DFT results

F6MgTi (Fm-3m)
functional: PBE
atomic volume: 14.8 Å³ per atom